Calculated properties

With DD-RSH-CAM, we obtain for Ge on Te's site in trigonal Te (P3121) a nearest-neighbour Ge–Te distance, charge state -2 of 2.76 Å and a distance of the Ge atom from the lattice site, charge -2 of 0.15 Å.